Computed values

Compound; Symmetry; Functional; Remark; Magnetic moment per atom [μB/atom]
hexagonal Cu4ScBa; P6/mmm; DFT-r2SCAN; -; 0.00
tetragonal Sn2Cu2La; P4/nmm; DFT-r2SCAN; -; 0.00
rhombohedral InLaS2; R-3m; DFT-PBE; -; 0.00
tetragonal Ir4LiRbB4; P4/mmm; DFT-PBE; -; 0.00
tetragonal IrNpP; I4_1md; DFT-r2SCAN; -; 0.00
X1-Y2SiO5; -; DFT-PBEsol; -; 0.00
PtIn3; P42/mnm; DFT-PBE; -; 0.00
orthorhombic Zn2BaO3; Pna2_1; DFT-r2SCAN; -; 0.00
LaSbSe; P4/nmm; r²SCAN+rVV10; -; 0.00
monoclinic AlK3S3; C2/m; DFT-r2SCAN; -; 0.00
rhombohedral Ca3S2F2; R-3m; DFT-r2SCAN; -; 0.00
trigonal GeSi3O8; P3_221; DFT-r2SCAN; -; 0.00
LaNiCu4; Cmmm; DFT-r2SCAN; -; 0.00
monoclinic K3MoO5H; Cc; DFT-r2SCAN; -; 0.00
hexagonal Al9Ir2Ba; P6/mmm; DFT-r2SCAN; -; 0.00
monoclinic Cd3HgLi8Cl16; C2/m; r²SCAN+rVV10; -; 0.00
rhombohedral Tl2O; R-3m; HSE06+D3; -; 0.00
tetragonal UBiO; P4/nmm; DFT-r2SCAN; -; 0.00
vacancy-ordered double perovskite Cs2TeCl6; -; r²SCAN+rVV10; -; 0.00
cubic AgPtMg2; Fm-3m; DFT (LDA); -; 0.00
trigonal Sn4PdRh2Mg2; P3m1; DFT-r2SCAN; -; 0.00
Y2BrF5; P21/c; DFT-r2SCAN; -; 0.00
cubic TiPtBa2O6; Fm-3m; DFT-r2SCAN; -; 0.00
tetragonal BPSe2S2; P-4; r²SCAN+rVV10; -; 0.00
trigonal V2ZnBaNa2O8; P-3m1; DFT-r2SCAN; -; 0.00
orthorhombic PtRhSb; Pnma; DFT-PBEsol; -; 0.00
monoclinic CdH4P2O4; C2/c; r²SCAN+rVV10; -; 0.00
tetragonal Fe2ErB2; I4/mmm; DFT-PBEsol; 4f moments left out; 0.00
trigonal Al2Au6V6C3; P-3m1; DFT-r2SCAN; -; 0.00
orthorhombic Pt2Ba2Li; Immm; DFT-PBE; -; 0.00
Co4P6N12S; I-43m; DFT-r2SCAN; -; 0.00
Ca4SiP4; P-43n; DFT-r2SCAN; -; 0.00